Q: What does PBEsol give for Fe2Co4ZnSi (R-3m)?
A: The net moment is 1.25 μB per atom.